DFT results

We ran PBE on cubic Rh3YC (Pm-3m, no. 221) and found that its formation energy per atom is -0.5 eV atom⁻¹.
When SrBe3O4 (P-62c) is calculated with r2SCAN, the formation energy per atom is -3.0 eV atom⁻¹.
We ran r2SCAN on tetragonal Ti2ThSi2C (P4/mmm, no. 123) and found that its formation energy per atom is -0.9 eV atom⁻¹.
We ran r2SCAN on hexagonal NiSrAs (P63/mmc, no. 194) and found that its formation energy per atom is -0.9 eV atom⁻¹.
We ran r2SCAN+rVV10 on triclinic Nb3Rh3Cs2Te12 (P1, no. 1) (no spin) and found that its formation energy per atom is -0.6 eV atom⁻¹.
We ran r2SCAN on TlCaCl3 (Pm-3m) and found that its formation energy per atom is -2.1 eV atom⁻¹.
When triclinic Ti8O11 (P1, no. 1) is calculated with r2SCAN+U, the formation energy per atom is -3.0 eV atom⁻¹.
We ran r2SCAN+rVV10 on hexagonal AuBa2N (P63/mmc, no. 194) and found that its formation energy per atom is -0.7 eV atom⁻¹.